Relaxed structures from a DFT study of randomly placed Nb atoms on Cu sites in Cu (Fm-3m); 2.9 per 100 lattice sites

They can include metastable forms, forms that only their symmetry keeps from distorting, and reference structures, such as a clean host or a free molecule. Many lattices were held, and may come from another functional. Learned potentials proposed many of the starting structures, and made any amorphous part.

A periodic cell (202 Cu and 6 Nb atoms), relaxed in PBEsol with the lattice free:
208
Lattice="3.5741 -8.9707 8.9555 3.5767 -7.1864 -10.7575 12.5451 5.3994 0.0025" pbc="T T T"
Cu 5.293 -7.088 -8.882
Cu 7.184 -5.305 -8.883
Cu 10.804 -5.346 -8.942
Cu 8.98 -3.546 -8.932
Cu 12.542 -3.519 -8.936
Cu 16.152 -3.539 -8.903
Cu 14.354 -1.77 -8.932
Cu 7.172 -7.145 -7.16
Cu 5.377 -5.347 -7.154
Cu 10.756 -3.572 -7.16
Cu 12.531 -1.775 -7.166
Cu 5.322 -9.001 -7.113
Cu 9.004 -8.999 -7.125
Cu 3.553 -7.167 -7.124
Cu 10.774 -7.19 -7.116
Cu 8.993 -5.361 -7.148
Cu 12.498 -5.391 -7.104
Cu 16.15 -5.414 -7.081
Cu 7.181 -3.559 -7.149
Cu 14.326 -3.563 -7.114
Cu 14.318 0.024 -7.142
Cu 8.944 -10.785 -5.382
Cu 7.163 -8.987 -5.415
Cu 5.384 -7.19 -5.393
Cu 8.954 -7.19 -5.381
Cu 3.609 -5.39 -5.422
Cu 7.174 -5.377 -5.381
Cu 14.318 -5.394 -5.367
Cu 5.394 -3.578 -5.395
Cu 8.967 -3.591 -5.383
Cu 12.513 -3.601 -5.366
Cu 7.205 -1.794 -5.413
Cu 10.739 -1.794 -5.393
Cu 14.298 -1.82 -5.39
Cu 12.473 0.016 -5.431
Cu 5.384 -10.796 -5.343
Cu 10.759 -8.989 -5.347
Cu 12.538 -7.197 -5.336
Cu 16.113 -7.198 -5.345
Cu 10.724 -5.398 -5.348
Cu 16.107 -3.595 -5.342
Cu 7.228 -0.008 -3.667
Cu 8.953 -12.545 -3.6
Cu 7.174 -10.774 -3.585
Cu 14.338 -10.769 -3.575
Cu 10.713 -10.745 -3.578
Cu 5.391 -9.004 -3.6
Cu 8.932 -8.976 -3.599
Cu 12.542 -8.984 -3.56
Cu 16.126 -8.962 -3.567
Cu 3.611 -7.23 -3.602
Cu 7.157 -7.203 -3.608
Cu 10.738 -7.195 -3.584
Cu 14.328 -7.181 -3.57
Cu 17.896 -7.154 -3.574
Cu 5.383 -5.409 -3.617
Cu 8.93 -5.42 -3.59
Cu 12.531 -5.392 -3.584
Cu 16.108 -5.375 -3.584
Cu 3.623 -3.605 -3.645
Cu 7.186 -3.605 -3.608
Cu 10.71 -3.636 -3.593
Cu 14.308 -3.583 -3.581
Cu 12.462 -1.852 -3.587
Cu 5.441 -1.802 -3.639
Cu 8.971 -1.81 -3.616
Cu 10.742 -0.005 -3.601
Nb 14.293 -0.001 -3.591
Cu 12.445 1.845 -3.606
Cu 5.449 0.015 -1.889
Cu 7.165 -16.099 -1.783
Cu 8.86 -14.245 -1.786
Cu 10.733 -12.563 -1.786
Cu 7.118 -12.5 -1.786
Cu 8.952 -10.769 -1.784
Cu 12.528 -10.754 -1.782
Cu 5.351 -10.746 -1.794
Cu 16.157 -10.714 -1.781
Cu 7.165 -8.983 -1.801
Cu 10.736 -8.981 -1.796
Cu 14.335 -8.965 -1.786
Cu 17.921 -8.93 -1.771
Cu 5.388 -7.2 -1.81
Cu 8.966 -7.213 -1.801
Cu 12.53 -7.178 -1.798
Cu 16.12 -7.159 -1.787
Cu 3.628 -5.421 -1.798
Cu 7.192 -5.447 -1.807
Cu 10.729 -5.401 -1.801
Cu 14.325 -5.377 -1.805
Cu 5.459 -3.671 -1.818
Cu 1.702 -3.624 -1.781
Cu 8.939 -3.619 -1.809
Cu 12.515 -3.618 -1.792
Cu 16.121 -3.58 -1.799
Cu 10.712 -1.858 -1.811
Nb 3.553 -1.838 -1.754
Cu 7.188 -1.799 -1.836
Cu 14.31 -1.848 -1.77
Cu 8.978 -0.035 -1.814
Cu 12.439 -0.039 -1.772
Cu 10.711 1.816 -1.784
Cu 12.511 3.622 -1.825
Cu 14.372 -12.462 -1.748
Cu 7.117 -14.302 0.035
Cu 8.939 -12.53 0.02
Cu 10.743 -10.758 0.005
Cu 7.156 -10.748 0.007
Cu 14.327 -10.705 0.016
Cu 5.374 -8.964 -0.018
Cu 8.956 -8.977 0
Cu 12.513 -8.954 -0.017
Cu 16.132 -8.947 0.005
Cu 3.581 -7.189 -0.019
Cu 7.178 -7.205 -0.003
Cu 10.741 -7.181 -0.003
Cu 14.319 -7.157 -0.019
Cu 17.899 -7.131 0.009
Cu 5.416 -5.434 0.006
Cu 8.965 -5.417 -0.005
Cu 12.516 -5.378 -0.019
Cu 16.11 -5.353 -0.012
Cu 3.568 -3.751 0.009
Cu 7.207 -3.647 -0.013
Cu 10.713 -3.596 -0.006
Cu 14.32 -3.604 0.001
Cu 5.513 -1.883 -0.008
Cu 1.622 -1.829 0.013
Cu 8.911 -1.817 -0.008
Cu 12.506 -1.83 -0.019
Cu 10.689 -0.058 -0.021
Cu 7.154 -0.002 0.013
Cu 14.299 -0.049 -0.035
Nb 3.601 0.094 0.007
Cu 8.965 1.823 0.015
Cu 12.513 1.756 -0.044
Cu 10.796 3.664 -0.005
Cu 5.453 1.921 0.052
Cu 7.152 -12.524 1.799
Cu 5.365 -10.73 1.771
Cu 8.953 -10.746 1.8
Cu 12.553 -10.747 1.776
Cu 7.165 -8.967 1.798
Cu 10.754 -8.964 1.79
Cu 14.305 -8.936 1.754
Cu 5.364 -7.188 1.776
Cu 8.977 -7.196 1.799
Cu 12.529 -7.155 1.772
Cu 16.111 -7.14 1.753
Cu 3.559 -5.427 1.809
Cu 7.206 -5.425 1.788
Cu 10.743 -5.372 1.781
Cu 14.307 -5.362 1.762
Cu 1.69 -3.684 1.797
Cu 5.43 -3.691 1.8
Cu 8.946 -3.596 1.787
Cu 12.518 -3.569 1.767
Cu 16.127 -3.571 1.772
Nb 3.577 -1.827 1.757
Cu 7.156 -1.841 1.827
Cu 10.707 -1.79 1.779
Cu 14.34 -1.817 1.766
Cu 12.544 -0.107 1.787
Cu 8.901 -0.043 1.817
Nb 10.783 1.784 1.838
Cu 5.488 0.051 1.876
Cu 12.562 -8.954 3.543
Cu 14.332 -7.142 3.526
Cu 17.88 -7.116 3.525
Cu 12.544 -5.34 3.543
Cu 16.078 -5.344 3.532
Cu 14.318 -3.556 3.548
Cu 10.745 -3.541 3.548
Cu 7.156 -10.741 3.598
Cu 5.358 -8.964 3.575
Cu 8.958 -8.964 3.578
Cu 3.571 -7.183 3.574
Cu 7.143 -7.165 3.552
Cu 10.767 -7.149 3.577
Cu 5.372 -5.402 3.581
Cu 8.967 -5.359 3.558
Cu 3.565 -3.657 3.613
Cu 7.172 -3.602 3.591
Cu 8.944 -1.807 3.609
Cu 12.537 -1.799 3.59
Cu 14.318 -0.022 3.597
Cu 10.738 -0.063 3.653
Cu 5.291 -10.781 5.312
Cu 8.933 -7.133 5.285
Cu 12.612 -7.135 5.299
Cu 7.159 -5.349 5.339
Cu 10.77 -5.283 5.298
Cu 14.311 -5.314 5.345
Cu 16.086 -3.551 5.336
Cu 7.145 -8.935 5.357
Cu 5.354 -7.15 5.352
Cu 3.571 -5.398 5.386
Cu 8.95 -3.567 5.373
Cu 12.551 -3.537 5.365
Cu 10.743 -1.812 5.422
Cu 14.329 -1.766 5.372
Cu 5.266 -8.901 7.099
Cu 7.184 -7.097 7.088
Nb 10.772 -7.092 7.105
Cu 3.558 -7.117 7.171
Cu 8.918 -5.289 7.157
Cu 12.615 -5.277 7.159
Cu 14.374 -3.505 7.163

A periodic cell (202 Cu and 6 Nb atoms), relaxed in PBEsol with the lattice free:
208
Lattice="3.5784 -7.188 -10.7619 -10.7594 3.5702 -7.1667 7.1772 10.7594 -3.5654" pbc="T T T"
Cu 0.003 7.127 -21.471
Cu -3.571 1.753 -19.689
Cu -1.835 3.578 -19.668
Cu -0.023 5.352 -19.667
Cu -5.416 -1.811 -17.895
Cu -3.606 -0.044 -17.887
Cu -1.859 1.753 -17.864
Cu -3.611 3.556 -17.906
Cu -0.046 3.575 -17.872
Cu -1.825 5.363 -17.901
Cu 1.759 5.358 -17.855
Cu -0.028 7.147 -17.894
Cu -5.42 -3.621 -16.098
Cu -7.196 -1.825 -16.131
Cu -3.62 -1.821 -16.087
Cu -5.406 -0.032 -16.118
Cu -1.854 -0.03 -16.075
Cu -3.631 1.763 -16.108
Cu -0.018 1.77 -16.123
Cu 3.613 1.764 -16.123
Cu -1.829 3.552 -16.128
Cu 1.799 3.559 -16.13
Cu 5.403 3.559 -16.123
Cu -0.042 5.35 -16.121
Cu -3.62 5.359 -16.143
Cu 3.614 5.359 -16.135
Cu -1.848 7.15 -16.139
Cu 1.779 7.145 -16.113
Cu -0.051 8.943 -16.137
Cu -7.223 -0.028 -14.373
Cu 0.034 0.009 -14.36
Cu -5.425 1.779 -14.361
Cu -1.804 1.783 -14.358
Cu 1.816 1.782 -14.357
Cu -3.631 3.573 -14.377
Cu 0 3.552 -14.368
Cu 3.615 3.554 -14.358
Cu -1.835 5.319 -14.367
Cu 1.811 5.32 -14.397
Cu -0.068 7.13 -14.391
Cu 3.661 7.172 -14.404
Cu 1.755 8.954 -14.42
Cu -3.606 -3.629 -14.34
Cu 0.03 -3.596 -14.318
Cu -5.418 -1.824 -14.336
Cu -1.785 -1.789 -14.314
Cu 1.812 -1.781 -14.323
Cu -3.621 -0.009 -14.309
Cu 3.603 -0.017 -14.339
Cu 5.397 1.767 -14.335
Cu 7.171 3.579 -14.328
Cu 5.394 5.362 -14.347
Cu -3.615 7.133 -14.346
Cu -1.829 8.941 -14.323
Cu -1.751 -3.607 -12.594
Cu -3.576 -1.842 -12.621
Cu 0.031 -1.791 -12.564
Cu -5.444 -0.008 -12.607
Cu -1.735 0.021 -12.598
Cu 1.799 0.01 -12.557
Cu -7.189 1.752 -12.565
Cu -3.619 1.829 -12.601
Cu 0.029 1.809 -12.572
Cu 3.597 1.782 -12.557
Cu -1.812 3.549 -12.592
Cu -5.434 3.562 -12.56
Cu 1.822 3.583 -12.572
Cu 5.403 3.552 -12.559
Cu -3.638 5.321 -12.582
Cu -0.018 5.299 -12.588
Cu 3.654 5.321 -12.565
Cu -5.431 7.138 -12.579
Cu -1.816 7.076 -12.593
Nb 1.828 7.151 -12.583
Cu -3.672 8.932 -12.604
Cu -0.025 8.969 -12.591
Cu -1.835 10.777 -12.563
Cu -0.001 -5.41 -12.54
Cu 1.803 -3.592 -12.533
Cu 3.593 -1.775 -12.52
Cu 5.389 -0.014 -12.54
Cu 7.171 1.783 -12.537
Cu 8.956 3.575 -12.526
Cu 7.173 5.365 -12.548
Cu 5.393 7.143 -12.55
Cu 1.806 -5.41 -10.764
Cu 0.021 -3.629 -10.786
Cu 3.572 -3.59 -10.758
Cu -1.718 -1.835 -10.79
Cu 1.784 -1.791 -10.768
Cu -7.199 -0.011 -10.78
Nb -3.567 0.005 -10.784
Cu 0.002 0.014 -10.773
Cu 3.577 0.003 -10.762
Cu -8.995 1.768 -10.776
Cu -5.449 1.809 -10.751
Cu 1.797 1.795 -10.769
Cu 5.386 1.776 -10.771
Cu -1.732 1.856 -10.772
Cu -3.615 3.566 -10.782
Cu 0.035 3.599 -10.769
Cu 3.615 3.559 -10.768
Cu 7.151 3.586 -10.761
Cu -5.456 5.334 -10.78
Cu -1.815 5.329 -10.812
Cu 8.946 5.365 -10.751
Cu -3.711 7.061 -10.802
Cu 0.042 7.111 -10.762
Cu 7.183 7.152 -10.751
Cu 5.372 -1.808 -10.749
Cu -7.23 3.564 -10.748
Cu 1.848 5.321 -10.744
Cu 5.391 5.368 -10.747
Cu 3.636 7.162 -10.704
Cu -5.365 8.947 -10.734
Nb -1.857 8.91 -10.734
Cu 1.788 9.001 -10.701
Cu -3.665 10.793 -10.703
Cu -0.011 10.757 -10.697
Cu -1.805 12.508 -10.691
Cu 1.777 -3.606 -8.991
Cu 0.013 -1.831 -8.996
Cu 3.565 -1.806 -8.986
Cu -5.418 -0.056 -8.971
Cu 1.787 -0.005 -8.991
Cu 5.355 -0.014 -8.982
Cu -7.245 1.765 -8.97
Cu 0.02 1.819 -8.952
Cu 3.611 1.776 -8.996
Cu -3.558 1.857 -8.983
Cu 1.841 3.547 -8.967
Cu -5.454 3.596 -8.992
Cu -1.774 3.641 -8.971
Cu 5.374 3.575 -8.968
Cu -3.678 5.284 -8.951
Cu 0.083 5.332 -8.968
Cu 3.593 5.366 -8.967
Cu 7.162 5.375 -8.953
Cu 1.8 7.154 -8.96
Cu 8.948 7.165 -8.957
Cu -3.51 -1.808 -8.945
Cu -1.712 0.012 -8.949
Cu -8.977 3.558 -8.927
Cu -7.18 5.368 -8.907
Cu -5.385 7.125 -8.919
Nb -1.843 7.113 -8.89
Cu 5.408 7.174 -8.941
Cu 3.591 8.933 -8.942
Cu -3.709 8.985 -8.851
Cu 0.071 8.986 -8.865
Cu 1.856 10.741 -8.87
Cu -1.824 10.754 -8.863
Cu -0.041 12.532 -8.872
Cu -1.748 -1.83 -7.177
Cu 1.784 -1.814 -7.197
Cu -3.529 -0.045 -7.19
Cu 0.031 -0.041 -7.202
Cu 3.57 -0.019 -7.197
Cu -1.82 1.81 -7.203
Cu 1.847 1.78 -7.216
Cu 5.343 1.775 -7.186
Cu 0.033 3.618 -7.189
Cu 3.59 3.579 -7.185
Cu 1.839 5.373 -7.159
Cu 5.35 5.376 -7.204
Cu 3.602 7.165 -7.162
Cu 7.162 7.175 -7.163
Nb -5.354 1.813 -7.134
Cu -7.245 3.591 -7.119
Cu -3.543 3.642 -7.125
Cu -5.413 5.328 -7.108
Cu -1.751 5.333 -7.07
Cu -3.681 7.135 -7.064
Cu 0.095 7.149 -7.096
Cu 1.852 8.94 -7.106
Cu -1.801 8.99 -7.108
Cu 5.387 8.953 -7.147
Cu 3.627 10.737 -7.119
Cu 0.029 10.757 -7.117
Cu -0.001 -1.791 -5.39
Cu -1.813 -0.055 -5.377
Cu 1.833 -0.048 -5.387
Nb 0.026 1.796 -5.364
Cu 3.548 1.782 -5.384
Cu 1.862 3.634 -5.357
Cu 3.63 5.398 -5.359
Cu -1.761 7.17 -5.387
Cu 5.383 7.184 -5.365
Cu -3.491 1.791 -5.316
Cu -5.37 3.617 -5.286
Cu -1.795 3.621 -5.313
Cu -3.593 5.396 -5.314
Cu 0.048 5.358 -5.332
Cu 1.851 7.147 -5.32
Cu 3.617 8.955 -5.34
Cu 7.169 8.957 -5.331
Cu 5.397 10.745 -5.331
Cu -5.344 1.784 -3.582
Cu 3.609 3.594 -3.554
Cu 0.01 -0.049 -3.536
Cu -1.783 1.781 -3.496
Cu 1.836 1.808 -3.518
Cu 0.032 3.632 -3.506
Cu 1.833 5.384 -3.54
Cu 3.621 7.17 -3.545
Cu 5.363 8.995 -3.545
Cu 0.024 1.788 -1.773
Cu 1.812 3.596 -1.749

A periodic cell (202 Cu and 6 Nb atoms), relaxed in PBEsol with the lattice free:
208
Lattice="0.004 7.1446 10.717 0.0043 -10.7231 7.1486 14.4588 -0.0015 0.0063" pbc="T T T"
Cu 0.007 -1.796 1.699
Cu 12.619 0.048 1.745
Cu 1.763 0.113 1.727
Nb 3.643 -1.768 1.778
Cu 7.206 -1.776 1.8
Cu 10.786 -1.794 1.754
Cu 9.021 0.001 1.79
Cu 5.504 0.071 1.793
Cu 1.843 -5.373 3.586
Cu 12.579 -5.317 3.619
Cu 3.692 -3.676 3.628
Cu 14.455 -3.694 3.593
Cu 7.257 -3.568 3.586
Cu 10.775 -3.599 3.583
Nb 1.796 -1.79 3.596
Cu 5.475 -1.786 3.635
Cu 9.046 -1.786 3.584
Nb 12.67 -1.798 3.582
Cu 7.265 -0.005 3.594
Cu 10.789 0.027 3.584
Cu 3.678 0.108 3.644
Cu 14.44 0.116 3.594
Cu 1.822 1.808 3.591
Cu 5.497 1.796 3.596
Cu 9.022 1.81 3.601
Cu 12.581 1.773 3.592
Cu 12.614 -7.135 5.348
Cu 9.011 -7.16 5.382
Cu 1.829 -7.061 5.43
Cu 5.471 -7.14 5.369
Cu 3.666 -5.388 5.411
Cu 7.261 -5.368 5.365
Cu 10.793 -5.367 5.379
Cu 14.445 -5.364 5.423
Cu 1.832 -3.663 5.439
Cu 5.468 -3.593 5.385
Cu 9.024 -3.578 5.381
Cu 12.621 -3.61 5.442
Cu 3.685 -1.797 5.395
Cu 7.262 -1.787 5.39
Cu 10.797 -1.788 5.416
Cu 5.461 0.018 5.379
Cu 9.036 0.005 5.381
Cu 12.626 0.045 5.434
Cu 1.818 0.086 5.426
Cu 3.642 1.817 5.413
Cu 7.25 1.795 5.378
Cu 10.826 1.799 5.385
Cu 14.437 1.804 5.412
Cu 1.808 3.527 5.419
Cu 5.444 3.565 5.379
Cu 12.627 3.569 5.379
Cu 14.44 -1.789 5.488
Cu 7.255 -10.712 7.143
Cu 1.81 -8.931 7.067
Cu 9.035 -8.937 7.149
Cu 12.593 -8.913 7.142
Cu 10.817 -7.152 7.149
Cu 5.48 -5.372 7.147
Cu 12.599 -5.404 7.15
Cu 1.851 -1.778 7.12
Cu 3.655 -0.005 7.132
Cu 7.234 0 7.145
Cu 7.251 3.574 7.145
Cu 5.489 -8.925 7.156
Cu 3.663 -7.166 7.171
Cu 7.244 -7.151 7.165
Cu 14.43 -7.152 7.15
Cu 1.826 -5.375 7.24
Cu 9.028 -5.369 7.166
Cu 3.66 -3.584 7.155
Cu 7.244 -3.583 7.164
Cu 10.815 -3.59 7.169
Cu 14.452 -3.595 7.177
Cu 5.467 -1.792 7.164
Cu 9.021 -1.794 7.179
Cu 12.615 -1.787 7.176
Cu 10.822 0.007 7.171
Cu 14.457 0.018 7.185
Cu 1.815 1.804 7.209
Cu 5.45 1.791 7.157
Cu 9.034 1.789 7.151
Cu 12.632 1.812 7.188
Cu 3.636 3.584 7.182
Cu 10.826 3.577 7.151
Cu 14.441 3.585 7.173
Cu 3.654 -8.962 8.92
Cu 10.807 -8.929 8.945
Cu 14.414 -8.913 8.904
Cu 1.815 -7.253 8.887
Cu 5.458 -7.169 8.944
Cu 12.611 -7.168 8.942
Cu 9.051 -7.133 8.949
Cu 3.694 -5.381 8.895
Cu 10.841 -5.366 8.949
Cu 14.4 -5.389 8.895
Cu 5.451 -3.579 8.937
Cu 9.029 -3.593 8.947
Cu 12.634 -3.603 8.905
Cu 1.828 -3.522 8.9
Cu 0.009 -1.795 8.898
Cu 3.653 -1.788 8.927
Cu 7.244 -1.799 8.945
Cu 10.816 -1.808 8.927
Cu 1.848 -0.034 8.9
Cu 5.447 -0.007 8.927
Cu 9.008 -0.005 8.911
Cu 12.635 -0.009 8.93
Cu 3.64 1.756 8.899
Cu 7.241 1.783 8.924
Cu 10.82 1.796 8.923
Cu 14.458 1.792 8.921
Cu 1.812 3.602 8.922
Cu 5.454 3.564 8.92
Cu 9.031 3.579 8.921
Cu 12.626 3.607 8.927
Cu 3.643 5.361 8.949
Cu 7.261 5.364 8.903
Cu 10.813 5.363 8.943
Cu 14.422 5.354 8.932
Cu 7.29 -8.907 8.955
Cu 7.237 -5.371 8.953
Cu 12.616 -1.826 10.644
Cu 0.036 -0.016 10.636
Cu 1.823 1.772 10.64
Cu 12.63 1.802 10.639
Cu 3.647 3.51 10.646
Cu 3.685 -7.217 10.725
Cu 14.399 -7.221 10.729
Cu 7.243 -7.127 10.737
Cu 10.834 -7.142 10.734
Nb 1.816 -5.417 10.678
Cu 5.419 -5.367 10.73
Cu 9.038 -5.359 10.732
Cu 12.661 -5.374 10.724
Cu 7.226 -3.588 10.728
Cu 10.842 -3.598 10.714
Cu 14.43 -3.562 10.695
Cu 3.669 -3.548 10.71
Cu 1.832 -1.802 10.722
Cu 5.468 -1.775 10.712
Cu 9.029 -1.812 10.718
Cu 3.637 -0.002 10.697
Cu 7.257 -0.006 10.711
Cu 10.779 -0.01 10.658
Cu 5.456 1.767 10.697
Cu 9.024 1.79 10.698
Cu 7.245 3.564 10.701
Cu 10.811 3.575 10.7
Cu 14.448 3.557 10.677
Cu 1.785 5.344 10.685
Cu 12.62 5.348 10.732
Cu 5.499 5.364 10.662
Cu 9.003 5.359 10.71
Cu 1.808 0.061 12.447
Cu 1.815 3.477 12.44
Cu 9.043 -7.135 12.516
Cu 3.666 -5.389 12.547
Cu 7.222 -5.367 12.512
Cu 10.851 -5.354 12.504
Cu 14.42 -5.379 12.544
Cu 1.842 -3.589 12.51
Cu 5.434 -3.575 12.51
Cu 9.016 -3.603 12.505
Cu 12.648 -3.564 12.5
Cu 10.803 -1.853 12.501
Cu 0.009 -1.817 12.456
Cu 3.663 -1.761 12.473
Cu 7.237 -1.795 12.502
Cu 5.458 0.008 12.488
Cu 9.061 -0.03 12.497
Nb 12.624 -0.006 12.486
Cu 0.02 1.8 12.463
Cu 3.653 1.791 12.476
Cu 7.276 1.752 12.492
Cu 10.767 1.817 12.489
Cu 5.502 3.51 12.496
Cu 12.624 3.503 12.454
Cu 8.993 3.591 12.497
Cu 1.816 -5.354 14.286
Cu 5.469 -5.375 14.312
Cu 9.048 -5.355 14.282
Cu 12.603 -5.363 14.304
Cu 3.669 -3.604 14.315
Cu 7.234 -3.572 14.284
Cu 10.84 -3.583 14.298
Cu 14.424 -3.62 14.314
Cu 5.429 -1.782 14.28
Cu 9.032 -1.811 14.289
Cu 12.658 -1.834 14.336
Nb 1.816 -1.738 14.332
Cu 7.249 -0.029 14.285
Cu 10.786 -0.014 14.332
Cu 3.688 0.066 14.278
Cu 14.443 0.074 14.34
Cu 5.504 1.773 14.295
Cu 9.009 1.766 14.291
Cu 1.811 -3.626 16.099
Cu 5.464 -3.568 16.069
Cu 9.037 -3.575 16.072
Cu 12.626 -3.601 16.111
Cu 7.245 -1.789 16.067
Cu 10.829 -1.798 16.083
Cu 14.401 -1.782 16.135
Cu 3.701 -1.737 16.094
Cu 3.648 -3.512 17.8
Cu 10.821 -3.579 17.863
Cu 14.434 -3.566 17.851
